Within r2SCAN, Mg3Al2S6 in R3 is found to have a ΔEf of -1.5 eV/atom.
rhombohedral elemental antimony in No. 166 ((0001) plane strained biaxially by +1.5%) was studied in LDA (remark: doubtful), where its DOS within ~0.2 eV of EF equals 0.085 states/eV per atom.
A sheet of InS (indium(II) sulfide) was studied in LDA, where its IP equals 5.9 eV.
Within PBEsol, CoSrAsO2 in No. 123 (remark: doubtful) is found to have a DOS within ~0.2 eV of EF of 1.048 states/eV per atom, a spin polarization around the Fermi energy of -49.32 % and a largest local spin magnetic moment μ_spin of 1.536 μ_B.
Within LDA, Sr2AlNbO6 (strontium aluminum niobate) in No. 123 is found to have a computed band gap of 0.4 eV.
Within MACE-MPA-0+D3(BJ) (machine-learned potential), MoWS2Te2 in No. 187 (under +0.75% shear between [11-20] and [0001]) (remark: without LO-TO splitting) is found to have an ω_max(Γ) of 404 cm⁻¹.
BaSrZr2O6 in Amm2 (+1.5% biaxial strain in the (100) plane) was studied in MACE-MPA-0 (machine-learned potential), where its strain energy equals 5.967 meV per atom and its average in-plane stress (σxx + σyy)/2 (tensile > 0) equals 3.993 GPa.
HfZrSiN in No. 160 was studied in PET-MAD-S 1.6 (machine-learned potential), where its ΔEf equals -1.2 eV/atom.